[r2SCAN] Si (Fd-3m), ordered alloy with C on 1 of 32 Si sites, neutral Si31C cell of symmetry I-43m, in shear on (111) along [11-2], other stresses relaxed: length of the most stretched Si–Si bond at 0% shear strain = 2.380 Å, length of the most stretched Si–Si bond at 1.4% shear strain = 2.387 Å, length of the most stretched Si–Si bond at 3.5% shear strain = 2.397 Å, length of the most stretched Si–Si bond at 7% shear strain = 2.413 Å, length of the most stretched Si–Si bond at 10.5% shear strain = 2.428 Å, length of the most stretched Si–Si bond at 14% shear strain = 2.441 Å